Computed values

According to an optimally tuned hybrid (PBE-based), CuPt-type InGaP2 has a SR exact-exchange weight from optimal tuning of 22.6 % and a spread Ω of the Wannier function used in the optimal tuning of 3.62 Å².